V<sub>Ag</sub><sup>0</sup> in Ag<sub>2</sub>CsCuNa<sub>2</sub>Sb<sub>2</sub> (C2/m) was studied in r2SCAN+rVV10, where its net moment change per monovacancy (ΔM<sub>vac</sub>) equals 0.00 Bohr magnetons.

Within r2SCAN+rVV10, V<sub>I</sub><sup>0</sup> in BiCa<sub>3</sub>I<sub>3</sub> (Pm-3m) is found to have a net moment change per monovacancy (ΔM<sub>vac</sub>) of 1 Bohr magnetons.

Within r2SCAN+rVV10, a neutral Te vacancy in Sr6Mg2Sb2Te5 (P-3m1) is found to have a net moment change per monovacancy (ΔM<sub>vac</sub>) of 0.00 Bohr magnetons.

Within r2SCAN+rVV10, a neutral Cd vacancy in CdZn4Te5 (P3m1) is found to have a net moment change per monovacancy (ΔM<sub>vac</sub>) of 0.00 Bohr magnetons.

Within r2SCAN+rVV10, a neutral In vacancy in spinel CdIn2Se4 (Fd-3m) is found to have a net moment change per monovacancy (ΔM<sub>vac</sub>) of 1 Bohr magnetons.

V<sub>Zn</sub><sup>0</sup> in HKTeZn (P2<sub>1</sub>/m) was studied in r2SCAN+rVV10, where its net moment change per monovacancy (ΔM<sub>vac</sub>) equals 0.00 Bohr magnetons.

A neutral O vacancy in LiBe2BO4 (Pc) was studied in DFT-r2SCAN, where its net moment change per monovacancy (ΔM<sub>vac</sub>) equals 0.00 Bohr magnetons.

Within r2SCAN+D4, V<sub>S</sub><sup>0</sup> in MoS (P6<sub>3</sub>/m) is found to have a net moment change per monovacancy (ΔM<sub>vac</sub>) of 0.00 Bohr magnetons.

Within r2SCAN+U, Vac<sub>O</sub><sup>0</sup> in Ba<sub>3</sub>O<sub>8</sub>V<sub>2</sub> (R-3m) is found to have a net moment change per monovacancy (ΔM<sub>vac</sub>) of 0.00 Bohr magnetons.

V<sub>Mo</sub><sup>0</sup> in ordered W<sub>0.875</sub>Mo<sub>0.125</sub>Se<sub>2</sub> (P-6m2) was studied in r2SCAN+rVV10, where its net moment change per monovacancy (ΔM<sub>vac</sub>) equals 0.00 Bohr magnetons.

Within DFT-r2SCAN, a neutral O vacancy in La4Pt6O19 (P-3m1) is found to have a net moment change per monovacancy (ΔM<sub>vac</sub>) of -0.29 Bohr magnetons.

V<sub>O</sub><sup>0</sup> in ordered In<sub>0.5</sub>Al<sub>0.5</sub>BO<sub>3</sub> (C2) was studied in DFT-r2SCAN, where its net moment change per monovacancy (ΔM<sub>vac</sub>) equals 0.00 Bohr magnetons.

A neutral Si vacancy in K4Ge3Si16B4 (P-43n) was studied in DFT-r2SCAN, where its net moment change per monovacancy (ΔM<sub>vac</sub>) equals 0.00 Bohr magnetons.

Within DFT-HSE06, V<sub>O</sub><sup>0</sup> in B<sub>3</sub>In<sub>2</sub>O<sub>9</sub>Sc (P-3c1) is found to have a net moment change per monovacancy (ΔM<sub>vac</sub>) of 0.00 Bohr magnetons.

V<sub>Ag</sub><sup>0</sup> in Ag<sub>3</sub>Cs<sub>6</sub>SbTa<sub>2</sub>Te<sub>12</sub> (C2/c) was studied in r2SCAN+rVV10, where its net moment change per monovacancy (ΔM<sub>vac</sub>) equals 0.00 Bohr magnetons.

A neutral O vacancy in AgIn2O4 (Fd-3m) was studied in DFT-r2SCAN, where its net moment change per monovacancy (ΔM<sub>vac</sub>) equals -2 Bohr magnetons.